Crystal, Symmetry, System, Theory, Result
MnSi2, -, "(001) film, about 15 Å thick", HSEsol, density of states within about 0.2 eV of the Fermi level 0.218 states/eV per atom; spin polarisation near the Fermi level -38.52 %; largest spin moment on one atom 2.773 μB
NiAlNO, P4/nmm, -, r²SCAN, density of states within about 0.2 eV of the Fermi level 0.366 states/eV per atom
Sn3Pd2RhY3, "P-62m, no. 189", -, HSE, density of states within about 0.2 eV of the Fermi level 0.347 states/eV per atom
(110)-oriented W4V5Nb surface, "P4/mmm, no. 123", d_slab = 8.6 Å, HISS, density of states within about 0.2 eV of the Fermi level 0.610 states/eV per atom
Ga7Zr3, "C2/m, no. 12", -, WC, density of states within about 0.2 eV of the Fermi level 0.376 states/eV per atom
MnW2Ti, -, "slab cut parallel to the (110) plane, slab thickness of about 9 Å", DFT-LDA, density of states within about 0.2 eV of the Fermi level 1.037 states/eV per atom; spin polarisation near the Fermi level -5.59 %; largest spin moment on one atom 1.321 μB
SrMg2PtGa, -, "(100) film, about 9 Å thick, with Al for the outermost Ga", GGA-PBEsol, density of states within about 0.2 eV of the Fermi level 0.546 states/eV per atom
(001)-oriented vanadium metal surface, "Im-3m, no. 229", d_slab = 10.4 Å, GGA-PBEsol, density of states within about 0.2 eV of the Fermi level 1.421 states/eV per atom
Pd7GaAs2, I4/mmm, "(100) surface, 5.9 Å film", HSE, density of states within about 0.2 eV of the Fermi level 0.251 states/eV per atom
(0001)-oriented trimanganese dinitride surface, "R-3c, no. 167", d_slab = 6.8 Å, AM05, density of states within about 0.2 eV of the Fermi level 0.601 states/eV per atom; spin polarisation near the Fermi level 15.72 %; largest spin moment on one atom 2.763 μB
BaCo2B2, I4/mmm, "(101) surface, 13.7 Å film", HSE12, density of states within about 0.2 eV of the Fermi level 0.227 states/eV per atom
(11-20)-oriented CuMgS2 surface, "P3m1, no. 156", d_slab = 5.7 Å, DFT-LDA, density of states within about 0.2 eV of the Fermi level 0.848 states/eV per atom
ZrTiAs2, P-3m1, -, SG4, density of states within about 0.2 eV of the Fermi level 0.365 states/eV per atom
(100)-oriented Pd2SrP4 surface, "I4/mmm, no. 139", d_slab = 13.8 Å, GGA-PBEsol, density of states within about 0.2 eV of the Fermi level 0.133 states/eV per atom
SrLaZn2Si2, P-3m1, "(11-20) surface, 8.4 Å film", WC, density of states within about 0.2 eV of the Fermi level 0.503 states/eV per atom
(001)-oriented CuV4Te8 surface, "F-43m, no. 216", d_slab = 16.1 Å, MS-PBEl, density of states within about 0.2 eV of the Fermi level 0.421 states/eV per atom; spin polarisation near the Fermi level 9.92 %; largest spin moment on one atom 1.874 μB